cubic Pb₂TiSnO₆ (lead titanium tin oxide) [Fm-3m, cubic]
functional: HSE06
calculated bandgap energy: 3.7 eV